Calculated properties

Task: estimate the revM06 result for ThPbBr₆ [P-31c, No. 163].
Answer: calculated band-gap energy 5.70 eV

Q: What does DFT (LDA) give for the (11-20) surface of In4PAs3 [R-3m] (9.9 Å film)?
A: The calculated band-gap energy is 0.00 eV.